DFT results

Zr6PdPt (I4/mmm, tetragonal) / r²SCAN / volume: 20.7 Å³/atom
Hf3IrAl3Ge2 (P-62m) / r²SCAN / interband ε2 (3 eV): 20 / interband ε2 (5 eV): 13
Ta2NiTe6 (C2/m, monoclinic) / HSE06 / calculated band gap with spin-orbit coupling: 0.00 eV
SrYBO4 (P21/m, monoclinic) / r²SCAN / r2SCAN gap without the coupling: 5.06 eV
Nb6VMo (I4/mmm) / r²SCAN / resistivity times mean free path along worst axis: 8.53 ×10⁻¹⁶ Ω m² / spin polarisation of current: 16 %
Ba2IrAgZn6 (Fm-3m) / r²SCAN / interband ε2 (3 eV): 15 / interband ε2 (5 eV): 5.3
Tb5Tl3 (I4/mcm) / r²SCAN (remark: 4f levels left out) / calculated band gap: 0.00 eV
AgRhF7 (Pnma, orthorhombic) / r²SCAN / mean Bader basin volume (Ag): 14.7 Å³ / mean Bader basin volume (Rh): 9.6 Å³ / mean Bader basin volume (F): 15.0 Å³
CrRhPt (C2/m) / r²SCAN / elastic constant (C46): 15.7 GPa
SrGe2VO7 (C2, monoclinic) / r2SCAN+U / electron density of states mass: 5.1 m_e / effective density of conduction states at 300 K: 2.8e+20 per cm³ / distance to the next conduction band of its spin: 0.00 eV / distance to the conduction bottom of the other spin: 0.83 eV / hole mass: 16 m_e / hole density of states mass: 18 m_e
SrMoO4 (Cmcm, orthorhombic) / r²SCAN / elastic constant (C44): 24.1 GPa / elastic constant (C55): 5.4 GPa / elastic constant (C66): 6.2 GPa
Pb2NpS4 (Pbam) / r2SCAN+rVV10 / mean Bader basin volume (Pb): 25.1 Å³ / mean Bader basin volume (Np): 19.3 Å³ / mean Bader basin volume (S): 28.8 Å³
CaMg30AlO32 (P4/mmm, tetragonal) / r²SCAN / nearest neighbours (Al–O): 1.92 Å / nearest neighbours (Mg–O): 2.02 Å / nearest neighbours (Ca–O): 2.22 Å
Ti2FePd (P4/mmm, tetragonal) / r²SCAN / mean interband ε2 from 800 to 2500 nm: 43
Ca2MnGaS5 (Cmc21, orthorhombic) / r²SCAN / field gradient Vzz (Mn): -3.20 ×10²¹ V/m² / field gradient's asymmetry (Mn): 0.86 / quadrupole coupling size (Mn): 25.5 MHz / highest NQR line (Mn): 6.90 MHz / field gradient Vzz (Ga): -4.22 ×10²¹ V/m² / field gradient's asymmetry (Ga): 0.69
CaLaAuSe3 (Cmcm, orthorhombic) / r2SCAN+rVV10 shifted to the HSE06 gap / refractive index at long wavelengths: 2.78 / electronic permittivity: 7.73 / refractive index at 589 nm: 3.18 / birefringence at long wavelengths: 0.052 / birefringence at 589 nm: 0.154 / onset of direct absorption at 1 per μm: 2.08 eV
AuSn4As3 (R3m) / r2SCAN+rVV10 / colour CIELAB (L*): 69 / colour CIELAB (a*): 1 / colour CIELAB (b*): -1 / colour CIELAB (C*): 2
V4O7F5 (P1) / r2SCAN+U / elastic constant (C24): -2.3 GPa / elastic constant (C25): 5.8 GPa / elastic constant (C26): -3.4 GPa / elastic constant (C34): -2.1 GPa / elastic constant (C35): -2.3 GPa / elastic constant (C36): 2.7 GPa
Y2CoRhB2N2 (P-4m2, tetragonal) / r²SCAN / hydrostatic bulk modulus: 205 GPa
MgIrTlH6 (P312) / r²SCAN / field gradient Vzz (Mg): 3.33 ×10²¹ V/m² / field gradient's asymmetry (Mg): 0.00 / quadrupole coupling size (Mg): 16.0 MHz / highest NQR line (Mg): 4.81 MHz / field gradient Vzz (Tl): -10.8 ×10²¹ V/m² / field gradient's asymmetry (Tl): 0.00
YCu4 (I4/mmm, tetragonal) / r²SCAN / shear modulus: 15.3 GPa / Young's modulus: 43.8 GPa / Poisson ratio: 0.43 / density: 7.49 g/cm³ / hydrostatic bulk modulus: 110 GPa / universal anisotropy index: 17
TmYAg2Se4 (Cmm2, orthorhombic) / r²SCAN (remark: 4f levels left out) / calculated least direct gap: 1.37 eV
Sc4Ir3Pd (P4/mmm, tetragonal) / r²SCAN / mean Bader basin volume (Sc): 9.8 Å³ / mean Bader basin volume (Ir): 24.8 Å³ / mean Bader basin volume (Pd): 21.4 Å³
Y4PdPSe2 (P2/m, monoclinic) / r²SCAN / mean interband ε2 from 800 to 2500 nm: 20